| Crystal | Case | Method | Remark | Binding energy (positive if bound) relative to 2 separate atoms of interstitial F 4.2 Å into the amorphous SiO2 (Fermi level at the CBM of GaN) [eV] |
|---|---|---|---|---|
| V_O–2F complex near the interface of SiO2 on the polar GaN faces | N-face (000-1) GaN/a-SiO2 interface 2, 1.4 Å into the SiO2 | DFT (r2SCAN) | one site in one model; not checked against measurements | 1.79 |